{"formula": "(103)-oriented tetragonal BeZnO2 surface", "sg": "I-42d", "xc": "r²SCAN", "surface energy γ [J m⁻²]": 1.60}